Computed values

Task: estimate the r2SCAN-D4//PBE0-D3(BJ) result for the gas-phase reaction PCl2(NEt2) → PCl2 + NEt2 (remark: not checked against measurements).
Answer: enthalpy of bond dissociation at 298 K 270.1 kJ mol⁻¹

Q: What does CCSD(T)//PBE0-D3(BJ) give for the gas-phase reaction Si(NMe2)2(OiPr)2 → Si(NMe2)2(OiPr) + OiPr (remark: not checked against measurements)?
A: The enthalpy of bond dissociation at 298 K is 527.3 kJ mol⁻¹.

Q: What does ωB97M-V//PBE0-D3(BJ) give for the gas-phase reaction AlCl2(OH) → AlCl2 + OH (remark: not checked against measurements)?
A: The enthalpy of bond dissociation at 298 K is 532.4 kJ mol⁻¹, the Gibbs free energy of reaction at 298 K and 1 bar is 488 kJ mol⁻¹, the Gibbs free energy of reaction at 500 K and 1 bar is 457 kJ mol⁻¹ and the Gibbs free energy of reaction at 700 K and 1 bar is 428 kJ mol⁻¹.

Task: estimate the CCSD(T)//PBE0-D3(BJ) result for the gas-phase reaction Al(NMe2)2(OiPr) → Al(NMe2)(OiPr) + NMe2 (remark: not checked against measurements).
Answer: enthalpy of bond dissociation at 298 K 384.5 kJ mol⁻¹

Task: estimate the PBE0-D3(BJ) result for the gas-phase reaction Ru(Me-amd)2(CO)2 → Ru(Me-amd)2(CO) + CO (Me-amd: N,N'-dimethylacetamidinato) (remark: this method missed its lab check).
Answer: enthalpy of bond dissociation at 298 K 186.5 kJ mol⁻¹ and reaction entropy at 298 K and 1 bar 165 J/(mol K)

Task: estimate the CCSD(T)//PBE0-D3(BJ) result for the gas-phase reaction InCl2(NHEt) → InCl2 + NHEt (remark: not checked against measurements).
Answer: enthalpy of bond dissociation at 298 K 264.9 kJ mol⁻¹

Q: What does ωB97M(2)//PBE0-D3(BJ) give for the gas-phase reaction WF4 → WF3 + F?
A: The enthalpy of bond dissociation at 298 K is 528.5 kJ mol⁻¹.

Task: estimate the r2SCAN-D4//PBE0-D3(BJ) result for the gas-phase reaction MgCl(NHMe) → MgCl + NHMe (remark: not checked against measurements).
Answer: enthalpy of bond dissociation at 298 K 278.3 kJ mol⁻¹

Q: What does ωB97M-V//PBE0-D3(BJ) give for the gas-phase reaction Ni(dmp)2 → Ni(dmp) + dmp (dmp: 3-dimethylaminopropyl) (remark: not checked against measurements; unsure, as CCSD(T) disagrees)?
A: The enthalpy of bond dissociation at 298 K is 295.6 kJ mol⁻¹, the Gibbs free energy of reaction at 298 K and 1 bar is 220 kJ mol⁻¹, the Gibbs free energy of reaction at 500 K and 1 bar is 168 kJ mol⁻¹ and the Gibbs free energy of reaction at 700 K and 1 bar is 116 kJ mol⁻¹.

Q: What does r2SCAN-D4//PBE0-D3(BJ) give for the gas-phase reaction GaCl3(CO) → GaCl3 + CO (remark: this method missed its lab check)?
A: The enthalpy of bond dissociation at 298 K is 34.3 kJ mol⁻¹.

Q: What does ωB97M-V//PBE0-D3(BJ) give for the gas-phase reaction As(vinyl)3 → As(vinyl)2 + vinyl (remark: not checked against measurements)?
A: The enthalpy of bond dissociation at 298 K is 280.2 kJ mol⁻¹, the Gibbs free energy of reaction at 298 K and 1 bar is 230 kJ mol⁻¹, the Gibbs free energy of reaction at 500 K and 1 bar is 194 kJ mol⁻¹ and the Gibbs free energy of reaction at 700 K and 1 bar is 158 kJ mol⁻¹.

Q: What does ωB97M(2)//PBE0-D3(BJ) give for the gas-phase reaction Sn(NH2)(NMe2)3 → Sn(NH2)(NMe2)2 + NMe2 (remark: not checked against measurements)?
A: The enthalpy of bond dissociation at 298 K is 247.3 kJ mol⁻¹.

Q: What does PBE0-D3(BJ) give for the gas-phase reaction Zr(NMe2)(OiPr)3 → Zr(NMe2)(OiPr)2 + OiPr (remark: not checked against measurements)?
A: The enthalpy of bond dissociation at 298 K is 461.2 kJ mol⁻¹ and the reaction entropy at 298 K and 1 bar is 192 J/(mol K).

Task: estimate the CCSD(T)//PBE0-D3(BJ) result for the gas-phase reaction W(O)H4 → W(O)H3 + H (remark: not checked against measurements).
Answer: enthalpy of bond dissociation at 298 K 271.3 kJ mol⁻¹

Task: estimate the ωB97M-V//PBE0-D3(BJ) result for the gas-phase reaction AlH2(SiH3) → AlH(SiH3) + H (remark: not checked against measurements).
Answer: enthalpy of bond dissociation at 298 K 349.4 kJ mol⁻¹, Gibbs free energy of reaction at 298 K and 1 bar 317 kJ mol⁻¹, Gibbs free energy of reaction at 500 K and 1 bar 295 kJ mol⁻¹ and Gibbs free energy of reaction at 700 K and 1 bar 272 kJ mol⁻¹

Task: estimate the r2SCAN-D4//PBE0-D3(BJ) result for the gas-phase reaction Sn(OH)3 → Sn(OH)2 + OH (remark: not checked against measurements).
Answer: enthalpy of bond dissociation at 298 K 186.3 kJ mol⁻¹

Q: What does PBE0-D3(BJ) give for the gas-phase reaction MoO(OMe)4 → MoO(OMe)3 + OMe (remark: not checked against measurements)?
A: The enthalpy of bond dissociation at 298 K is 258.8 kJ mol⁻¹ and the reaction entropy at 298 K and 1 bar is 207 J/(mol K).

Q: What does r2SCAN-D4//PBE0-D3(BJ) give for the gas-phase reaction Pt(CO)3(SMe2) → Pt(CO)3 + Me2S (remark: not checked against measurements)?
A: The enthalpy of bond dissociation at 298 K is 49.1 kJ mol⁻¹.

Q: What does ωB97M-V//PBE0-D3(BJ) give for the gas-phase reaction Ti(NMe2)4(C2H4) → Ti(NMe2)4 + C2H4 (remark: not checked against measurements; a ligand is only loosely held)?
A: The enthalpy of bond dissociation at 298 K is 11.4 kJ mol⁻¹, the Gibbs free energy of reaction at 298 K and 1 bar is -26 kJ mol⁻¹, the Gibbs free energy of reaction at 500 K and 1 bar is -54 kJ mol⁻¹ and the Gibbs free energy of reaction at 700 K and 1 bar is -81 kJ mol⁻¹.

Q: What does ωB97M(2)//PBE0-D3(BJ) give for the gas-phase reaction ZrF4(NH3) → ZrF4 + NH3 (remark: not checked against measurements)?
A: The enthalpy of bond dissociation at 298 K is 93.8 kJ mol⁻¹.

Task: estimate the r2SCAN-D4//PBE0-D3(BJ) result for the gas-phase reaction ZrCl3(SMe) → ZrCl3 + SMe (remark: not checked against measurements).
Answer: enthalpy of bond dissociation at 298 K 343.7 kJ mol⁻¹

Q: What does ωB97M-V//PBE0-D3(BJ) give for the gas-phase reaction ZrCl3(OSiH3) → ZrCl3 + OSiH3 (remark: not checked against measurements)?
A: The enthalpy of bond dissociation at 298 K is 546.9 kJ mol⁻¹, the Gibbs free energy of reaction at 298 K and 1 bar is 498 kJ mol⁻¹, the Gibbs free energy of reaction at 500 K and 1 bar is 462 kJ mol⁻¹ and the Gibbs free energy of reaction at 700 K and 1 bar is 427 kJ mol⁻¹.

Q: What does r2SCAN-D4//PBE0-D3(BJ) give for the gas-phase reaction GaCp → Ga + Cp (remark: not checked against measurements)?
A: The enthalpy of bond dissociation at 298 K is 347.4 kJ mol⁻¹.

Task: estimate the ωB97M(2)//PBE0-D3(BJ) result for the gas-phase reaction Ga(triaz)3 → Ga(triaz)2 + triaz (triaz: 1,3-diisopropyltriazenido) (remark: not checked against measurements).
Answer: enthalpy of bond dissociation at 298 K 369.7 kJ mol⁻¹